compound  symmetry  system  functional  remark  result  observed
Sr2MnTeO6  I4/m  -  r²SCAN  not the ground state; doubtful  hole conductivity effective mass (directional harmonic mean) 0.940 m_0  -
willemite-II silicon nitride  No. 220  +2.25% shear strain between [001] and [110]  GGA-PBE  doubtful  hole conductivity effective mass (directional harmonic mean) 1.294 m_0  -
ordered W$_{0.25}$Mo$_{0.75}$S$_{1.25}$Se$_{0.75}$  No. 8  -  GGA-PBE  -  hole conductivity effective mass (directional harmonic mean) 0.754 m_0  -
GaB$_2$As$_3$  No. 44  +1% biaxial strain in the (001) plane, other dimensions held  GGA-PBE  -  hole conductivity effective mass (directional harmonic mean) 0.195 m_0; total energy per atom referenced to zero strain 2.472 meV per atom; average in-plane stress (tensile positive) 2.315 GPa  -
Zn$_3$Cd$_3$S$_5$Se  No. 156  +3% uniaxial strain along [11-20], other dimensions held  DFT-LDA  -  hole conductivity effective mass (directional harmonic mean) 0.295 m_0; total energy per atom referenced to zero strain 6.008 meV per atom; uniaxial stress (tension positive) 2.870 GPa  -
MgPb3O4  I4mm  +2.25% biaxial strain in the (001) plane  GGA-PBE  doubtful  hole conductivity effective mass (directional harmonic mean) 2.434 m_0  -
ordered ZnSe$_{0.8}$Te$_{0.2}$  No. 119  -  mBJ  doubtful  hole conductivity effective mass (directional harmonic mean) 0.450 m_0  -
SnTiBa$_2$O$_6$  No. 38  +2% uniaxial strain along [001]  r²SCAN  doubtful  hole conductivity effective mass (directional harmonic mean) 1.190 m_0  -
ordered In$_{1.5}$Al$_{0.5}$O$_3$  No. 146  -  GGA-PBEsol  -  hole conductivity effective mass (directional harmonic mean) 3.032 m_0; G$_H$ 75.65 GPa; VRH-averaged elastic modulus E 198.1 GPa; C11 313.0 GPa; C12 151.5 GPa  -
ordered Ba$_{0.5}$Sr$_{0.5}$ZrO$_3$  No. 25  -  DFT-LDA  doubtful  hole conductivity effective mass (directional harmonic mean) 1.281 m_0  -
TiWO5  Pmn21  -  GGA-PBE  -  hole conductivity effective mass (directional harmonic mean) 2.403 m_0  -
RbMg4ScAs4  P2/m  -  GGA-PBEsol  -  hole conductivity effective mass (directional harmonic mean) 0.204 m_0; G$_H$ 33.36 GPa; VRH-averaged elastic modulus E 82.24 GPa  -
SnO  Cmc21  at 0.5 GPa  DFT-LDA  -  hole conductivity effective mass (directional harmonic mean) 0.905 m_0  -
Ti$_2$PbCaO$_6$  No. 99  at 2.5 GPa  GGA-PBE  -  hole conductivity effective mass (directional harmonic mean) 0.817 m_0  -
ordered Ge$_{0.4}$Si$_{0.6}$  No. 8  at 3 GPa  GLLB-SC  -  hole conductivity effective mass (directional harmonic mean) 0.185 m_0  -
ordered BaHf$_{0.5}$Zr$_{0.5}$O$_3$  No. 123  -  GGA-PBE  doubtful  hole conductivity effective mass (directional harmonic mean) 1.288 m_0  -
Zn$_2$SnMgO$_4$  No. 111  +0.8% uniaxial strain along [001]  GGA-PBEsol  doubtful  hole conductivity effective mass (directional harmonic mean) 1.557 m_0  -
CaSrHf2O6  P4/mmm  -  GGA-PBEsol  doubtful  hole conductivity effective mass (directional harmonic mean) 1.222 m_0  -
H$_2$TeO$_4$ (metatelluric acid)  No. 19  -  r²SCAN+D3(BJ)  doubtful  hole conductivity effective mass (directional harmonic mean) 5.386 m_0  -
InGa$_5$P$_2$As$_4$  No. 146  -  GGA-PBEsol  -  hole conductivity effective mass (directional harmonic mean) 0.115 m_0  -
TlI-type thallium bromide  -  -  r²SCAN  -  hole conductivity effective mass (directional harmonic mean) 0.475 m_0; T$_m$ 507.0 K  TlBr (CsCl type, Pm-3m): melting point 733 K (congruent); TlBr (cubic, Pm-3m): hole mass 0.7 m_e (polaron)
ferroelectric lithium niobate  No. 161  -1.5% biaxial strain in the (0001) plane  GGA-PBE  -  hole conductivity effective mass (directional harmonic mean) 1.870 m_0; total energy per atom referenced to zero strain 3.572 meV per atom; average in-plane stress (tensile positive) -3.363 GPa  -
ordered Zr$_{0.75}$Ti$_{0.25}$O$_2$  No. 121  +2% biaxial strain in the (110) plane  GGA-PBEsol  -  hole conductivity effective mass (directional harmonic mean) 1.764 m_0; total energy per atom referenced to zero strain 3.184 meV per atom; average in-plane stress (tensile positive) 2.800 GPa  -
WZrO$_5$  No. 107  -  GGA-PBEsol  doubtful  hole conductivity effective mass (directional harmonic mean) 1.497 m_0  -